DFT results

## Ca3Pd3TlPb2 [Amm2, no. 38]
r²SCAN results
principal EFG component V_zz at the Tl site: -6.81 ×10²¹ V/m²
(V_xx − V_yy)/V_zz at the Tl site: 0.42
principal EFG component V_zz at the Pb site: -17.9 ×10²¹ V/m²
(V_xx − V_yy)/V_zz at the Pb site: 0.33

## NaMn2CrF8 [Cmmm, no. 65]
r2SCAN+U results
Bader volume averaged over Na sites: 7.9 Å³
Bader volume averaged over Mn sites: 10.2 Å³
Bader volume averaged over Cr sites: 7.6 Å³
Bader volume averaged over F sites: 14.6 Å³

## Ca2Pd4InGe3 [P-4m2, no. 115]
r²SCAN results
number of electrons in occupied 4d states per Pd atom: 9.3
occupied Pd 4d band centre relative to E_F: -3.54 eV
number of electrons in occupied 5s states per In atom: 1.2
occupied In 5s band centre relative to E_F: -5.83 eV
number of electrons in occupied 5p states per In atom: 2.2
occupied In 5p band centre relative to E_F: -3.28 eV

## Ta2Rh9Zn [P4/mmm, no. 123]
r²SCAN results
DOS(E_F): 0.68 per eV per atom

## La4GeSbTe2 [P2/m, no. 10]
r2SCAN+rVV10 results
average La Bader charge: 1.57 e
average Ge Bader charge: -1.91 e
average Sb Bader charge: -1.67 e
average Te Bader charge: -1.35 e

## ScHfFeCo [P4mm, no. 99]
r²SCAN results
DOS(E_F): 0.24 per eV per atom

## PbTa3(PO4)6 [R3, no. 146]
r²SCAN results
ΔE_f: -2.53 eV atom⁻¹

## Ba4TiIrO8 [Cmmm, no. 65]
r²SCAN results
hole effective mass along the c axis: 1.8 mₑ
effective hole mass parallel to a: 2.1 mₑ
m_h* (∥ b): 12 mₑ